Simulation summary

Within HSE06 on r2SCAN geometries, 4H-SiC (P63mc) doped with 7.6×10²⁰ cm⁻³ Bi (1.56% of the C sublattice) (neutral dopant in a periodic supercell, hexagonal site with 4 Si neighbors, undoped r2SCAN lattice parameters, 3m site symmetry, without SOC) (remark: not checked against measurements; another form is close in energy, and other methods may prefer it; the valence band edge is ill-defined) is found to have a computed mean energy of the lowest Bi p level in the gap (above the valence band edge) of 0.020 eV, a computed bottom of the lowest Bi p level in the gap (above the valence band edge) of -0.050 eV, a computed top of the lowest Bi p level in the gap (above the valence band edge) of 0.11 eV, a filling of the lowest Bi p level in the gap of 100 % and a share on Bi of the lowest Bi p level in the gap of 29 %.